Simulation summary

Calculations on an O atom (bonded to O of the surface; accepting 2 H bonds from O) of adsorbed atomic O on (0001)-oriented 4H-SiC with a single OH attached to every outermost silicon atom (coverage = 1.02/nm2) with PBEsol ΔSCF on r2SCAN+rVV10 geometries (remark: not checked against measurements; an idealized termination; at best metastable, as a reacted form is lower; less sure, as electrons probably drifted into a level that the hole pulls down) yield a core-level O 1s binding-energy shift (relative to O bonded to 2 H in gaseous H2O) of -3.60 eV.

Calculations on a free-standing (112) nanofilm (thickness 0.45 nm) of tetragonal niobium arsenide (NbAs) (I41md, No. 109) (4-atomic-layer slab, asymmetrically terminated, topmost layer Nb) with RPBE on rescaled r2SCAN geometries yield a density of states at the Fermi level (broadened, with the Fermi level inside its gap) of 0.0654 states/(eV atom).

With r2SCAN+rVV10, we obtain for AlMe2(OiPr) adsorbed on bare rutile SnO2(110) (coverage 0.78 per nm², reacted: split into AlC4H10O (on O and Sn) and CH3 (on O), 1 Al-C bond opened) (remark: not checked against measurements; electrons probably enter the slab's conduction band, so it's sensitive to the cell and method; depends on the slab's thickness; counts from the monomer, though the vapour can be largely dimers; other products may be lower) a reactive adsorption energy from the gas (negative if exothermic) of -4.30 eV.

With rev-vdW-DF2, we obtain for N_ad on free-standing ML h-BN (remark: such values missed their lab check) a transition level above valence band (+1/0) of -0.46 eV, a transition level relative to the vacuum level (+1/0) of -6.43 eV, a transition level above valence band (0/-1) of 1.60 eV and a transition level relative to the vacuum level (0/-1) of -4.37 eV.

With r2SCAN+rVV10, we obtain for pseudomorphic Zn on Cu(110) (remark: this method missed its lab check on wetting) an energy per atom to add monolayer 1 from the unstrained bulk metal (negative if it wets) of -0.53 eV, an energy per atom to add monolayer 2 from the unstrained bulk metal of -0.01 eV, an energy per atom to add monolayer 3 from the unstrained bulk metal of -0.04 eV, a change in surface energy from the first monolayer, against the bulk metal of -0.95 J/m², a binding energy per atom of the first monolayer against free atoms (positive if bound) of 2.22 eV and an energy per atom to bury the first monolayer under the substrate's top layer of 0.24 eV.

With ωB97M-V//ωB97X-D3(BJ) (ωB97X-V for some structures), we obtain for the reactant complex of the gas-phase protolysis Ni(tmeda)Cl2 + N2H4 → Ni(NH2NH)(tmeda)Cl + HCl (triplet; tmeda: tetramethylethylenediamine) (remark: not checked against measurements) an enthalpy at 298 K relative to the separated reactants of -89.3 kJ/mol.

With DD-PBE0 on HSE06 geometries, we obtain for substitutional Se on the O site in monoclinic IGZO (InGaZnO4) (P2/m, No. 10) (Ga and Zn ordered in rows, charge +1, spin 1/2, on the O site with 2 Ga and 2 Zn at a mean 2.03 Å, about Cs symmetry, nucleus: O with 1 Ga at 1.86 Å and 2 Zn at 1.97 to 1.99 Å, 2.83 Å from the atom with the most spin, mean of 2 alike) (remark: this charge is never the stable one) an isotropic ¹⁷O hyperfine coupling a of -37.3 MHz, an axial ¹⁷O hyperfine coupling b (A∥ = a + 2b) of -15.4 MHz, a quadrupole coupling eQVzz/h of ¹⁷O of 4.08 MHz and a net spin on the atom (in its Voronoi cell) of 0.092 electrons.

Calculations on an O atom (bonded to 1 In and 2 Ga; 3.57 Å from the defect) at interstitial H (charge -1; as a hydroxyl; nearest metals Ga at 2.3 Å, Ga at 2.6 Å, Ga at 2.7 Å, In at 2.8 Å and Ga at 3.1 Å) in amorphous indium gallium oxide with an atomic In:Ga ratio of 1:2 with HSE06 on r2SCAN geometries (remark: such values missed their lab check; a learned potential made the glass; metals trap two of the electrons, and in HSE06 such forms are almost never as stable as charge +1; includes a lasting rearrangement of the glass; the sign means little, as η is near 1) yield a quadrupole coupling C_Q of ¹⁷O of 3.42 MHz.

Calculations on (benzene)(1,3-cyclohexadiene)ruthenium adsorbed on AlN(0001) with 3/4 ML NH2 and 1/4 ML NH3 on the top-layer Al atoms (1.00 nm² supercell, gas pressure 10 Pa) with transition-state theory on r2SCAN+rVV10 (remark: not checked against measurements; the polar slab has an unscreened field) yield a log10 of the equilibrium fractional coverage by the intact molecule, ignoring reactions (250 °C) of -8.1.

Calculations on a pair of neutral F and Nb atoms in vacuum (positive sign corresponds to δ+ on Nb, lowest electronic state obtained) with scalar-relativistic r2SCAN yield a dipole moment (0.5 Å apart) of 2.74 D, a dipole moment (0.6 Å apart) of 0.60 D, a dipole moment (0.7 Å apart) of -1.95 D, a dipole moment (0.8 Å apart) of -2.69 D, a dipole moment (0.9 Å apart) of -3.18 D and a dipole moment (1 Å apart) of -2.98 D.

Calculations on a surface O atom (bonded to Si, and to Hf of the adsorbate; 0.3 Å below the adsorbate-free surface's top heavy atom) beside the adsorbed product of the step O-Hf(NEtMe)3* + H2Se → O-Hf(NEtMe)2(SeH)* + HNEtMe (earlier: Hf(NEtMe)4 binds at O-H and loses NEtMe as HNEtMe) on α-cristobalite SiO2(101) with 4.9 single silanols per nm² (coverage 0.61 per nm²) with r2SCAN ΔSCF on r2SCAN+rVV10 geometries (remark: its lab check passed, but had no case like this; the product may have lower forms) yield a core-level O 1s binding energy (from the vacuum level of the adsorbate-free surface, calibrated to one measured line) of 536.37 eV, a core-level O 1s binding-energy shift (relative to the substrate's own line) of -1.60 eV, an initial-state part of the O 1s shift (relative to the substrate's own line) of -0.89 eV and a final-state (screening) part of the O 1s shift (relative to the substrate's own line) of -0.71 eV.

With HSE06 on r2SCAN geometries, we obtain for an O atom (bonded to 3 In at 2.08 to 2.09 Å) in amorphous 2:2:1 indium-gallium-zinc oxide (defect-free, melt-quenched sample 2) (remark: such values missed their lab check; a learned potential made the glass) a quadrupole coupling C_Q of ¹⁷O of 5.87 MHz.

Calculations on a free-standing 0.62 nm thick (001) film of Ru2Si (Pnma) (10 atomic layers, both faces Si-terminated and cut 0.24 Å above the next Ru layer, 300 K, current along [010]) with RPBE on rescaled r2SCAN geometries (remark: not checked against measurements) yield a ballistic conductance per width (Fermi level shifted by -0.2 eV) of 5.76 G₀/nm, a ballistic conductance per width (Fermi level shifted by -0.1 eV) of 4.77 G₀/nm, a ballistic conductance per width (Fermi level shifted by +0.1 eV) of 6.16 G₀/nm and a ballistic conductance per width (Fermi level shifted by +0.2 eV) of 6.61 G₀/nm.

With ωB97M(2)//PBE0-D3(BJ), we obtain for the gas-phase reaction RhCp(C2H4)2 → RhCp(C2H4) + C2H4 (remark: not checked against measurements) a bond dissociation enthalpy at 298 K of 181.3 kJ/mol.

Calculations on a vacancy of Ti in amorphous Ti42Si8N50 (mean over sites) with r²SCAN (remark: not checked against measurements; a learned potential made the glass; sites were chosen for an easy hop of the host's atom) yield a formation energy (against bulk Ti) of 3.44 eV.

Calculations on Si (Fd-3m) (under a constant hydrostatic pressure of 4 GPa, in shear on (111) along [11-2], other stresses relaxed, stress and strain counted from the hydrostatic state) with PBEsol (remark: not checked against measurements) yield an ideal shear strength (first peak of the true stress) of 5.94 GPa and an engineering shear strain at the peak stress of 24.5 %.